First-principles data

Crystal	Symmetry	System	Method	Remark	Result
a shorted capacitor of polar (Pca21) HfO2 (001) between Pt(111) electrodes	-	8 cation planes thick, fcc Pt strained to fit the film, abrupt single-domain model, polarization counted from cubic fluorite	r2SCAN+rVV10	not checked against measurements; the electrode is strained by up to 6.2%; an electrode reconstructed	Pz(film center)/Pz(bulk) 108 %
amorphous In-Zn oxide (In:Zn = 1:3)	-	Zn atom (bonded to 4 O; 3.47 Å from the defect) at an O vacancy holding one H (charge +1; as H on metal; the missing O was bonded to 1 In and 3 Zn; nearest metals Zn at 1.7 Å, In at 2.1 Å, Zn at 2.2 Å, Zn at 2.5 Å and Zn at 3.1 Å)	LAK on r2SCAN geometries	such values missed their lab check; a learned potential made the glass	nuclear quadrupole coupling constant C_Q of ⁶⁷Zn -17.9 MHz
La2Zn5Sn	Cmcm	r2SCAN structure, axes a < c < b	PBEsol + Boltzmann transport with a constant relaxation time	the same calculation in r2SCAN missed its lab check on Hall coefficients for a constant mean free path; the mean Hall coefficient's sign depends on the scattering that is assumed; so anisotropic that a polycrystal's value can lie far from the mean	ordinary Hall effect (OHE) coefficient in a weak a-axis magnetic field at 295 K (negative for electrons) -3.18 ×10⁻¹⁰ m³/C; 295 K ordinary Hall coeff. (low field, B along b, − for electrons, + for holes) -0.245 ×10⁻¹⁰ m³/C; ordinary part of the weak-field Hall coefficient at 295 K for H//c (RH < 0 if electron-like) 6.59 ×10⁻¹⁰ m³/C; directional mean of the ordinary Hall coefficient for ωcτ ≪ 1 at 295 K (RH < 0 for electrons) 1.05 ×10⁻¹⁰ m³/C
gas-phase reaction GaH2(CF3) → GaH(CF3) + H	-	-	ωB97M(2)//PBE0-D3(BJ)	not checked against measurements	DH_298 (bond dissociation enthalpy) 339.5 kJ/mol
4H-SiC	-	substitutional S impurity at the Si site (S_Si), lowest-energy configuration for each charge state	HSE06 hybrid DFT	not checked against measurements	lowest principal elastic dipole moment at charge +2 and EF = Ev (positive sign: defect expands the lattice) -10.8 eV; P2 (principal elastic dipole components ordered P1 ≤ P2 ≤ P3, positive = expansive), q = +2, EF = E_VBM -1.9 eV; largest elastic dipole eigenvalue at charge +2, Fermi energy at the valence-band maximum (positive if the lattice expands) -1.9 eV
freestanding (101)-oriented tetragonal Hf0.5Zr0.5O2 (P42/nmc) thin film with a thickness of 5 cation layers	-	indices defined for lattice constants 3.6, 3.6, 5.2 Å, hafnium and zirconium occupying alternate planes, double-sided adsorption with 3 HCl per side in a 45 Å² cell	one-shot HSE06 on r2SCAN+rVV10 orbitals and geometries	not checked against measurements; it may have no barrier to the lower form; only metastable	surface energy σ (mean of both faces, relative to the crystal and free HCl at 0 K) -0.11 J/m²; E_rel w.r.t. monoclinic P21/c bulk and HCl(g) at 0 K 94.7 meV per cation; reaction energy per HCl taken up by the bare film (negative if exothermic) -1.211 eV
first transition state in the aqueous cleavage of the Ta-O bond of TaO(OH)2-OTaO(OH)2 (a cluster model of Ta2O5) by H2O2 (keeping its O-O bond)	-	3 further explicit waters, etchant at 1 mol/L, a path on which the metal first binds the new group; at this point: Ta-O forms	B3LYP-D4/C-PCM	-	tantalum–oxygen separation along the bond to the leaving group 1.904 Å; imaginary frequency (absolute value) 72 cm⁻¹; length of the forming Ta–O bond 3.151 Å; angle θ between the incipient bond and the bond to the leaving group (LG) 74 degrees
bare Cu(111)	-	MoCl5 adsorbed on a full inhibitor layer of 3-hexyne (bound by hexyne → C6H9* + ½ H2; 2.7 per nm²), less one molecule per cell,, 1.48 nm² cell, gas at 10 Pa	transition-state theory on r2SCAN+rVV10	not checked against measurements; the inhibitors move aside, over an unknown barrier; with estimated vibrations	log10 θ_mol,eq (fractional, non-reactive) at 400 °C 0.0
Pt5Ga3	Cmmm, #65	r2SCAN-optimized geometry with lattice parameters c < a < b	PBEsol + Boltzmann transport with a constant mean free path	not checked against measurements; the lattice has imaginary phonons at 295 K in one or more functionals	three-axis-averaged transverse orbital Δρ/ρ(0) at Bℓ = 100 T nm (ℓ the mean free path) 1.1 %; three-axis-averaged transverse orbital Δρ/ρ(0) at Bℓ = 1000 T nm (ℓ the mean free path) 30 %; longitudinal orbital magnetoresistance Δρ/ρ at Bℓ = 100 T nm, averaged over three axes 0.65 %; longitudinal orbital magnetoresistance Δρ/ρ at Bℓ = 1000 T nm, averaged over three axes 19 %
bixbyite In2O3	Ia-3, #206	substitutional Ce impurity at the In site (Ce_In), 24d Wyckoff site, 6 O neighbors at an average of 2.19 Å, most favourable growth conditions, Δμ_Ce = -5.03 eV and Δμ_In = -0.02 eV relative to the elemental phases	r2SCAN with HSE06 band edges	not checked against measurements	defect formation energy at the valence band maximum (q = +1) -1.96 eV; formation energy ΔEf with the Fermi level at the center of the bandgap -0.66 eV
Si2N2O	Cmc21	P on Si's site next to interstitial H, charge 0	r2SCAN meta-GGA	-	atoms-in-molecules (AIM) charge of one nitrogen atom 4.2 Å from the defect's center -2.31 e
silicon-doped ZrO2 in the polar Pca2_1 phase, Si on 6.25% of cation sites	-	(111) film, 0% biaxial strain, one Zr30Si2O64 SQS	HSE06 on r2SCAN+rVV10 geometries	not checked against measurements	theoretical band gap (counting any defect levels) 5.42 eV